- CsTl<sub>2</sub>Bi in Pmmn, orthorhombic: r²SCAN+rVV10 cell volume per atom 39.1 Å^3/atom